compound	symmetry	case	method	remark	theoretical strength in shear τ<sub>th</sub> (first local maximum of the Cauchy stress) [GPa]
nickel disilicide	Fm-3m, No. 225	C1 fluorite lattice, fully relaxed shear along [110] on the (001) plane	r²SCAN	this method missed its lab check; in r2SCAN an instability sets in before the peak; the crystal gives way abruptly	21.1